Simulation summary

When trigonal SnAlBaH [P3m1] is calculated with hybrid DFT (HSE06), the mean electron effective mass is 0.33 m_e.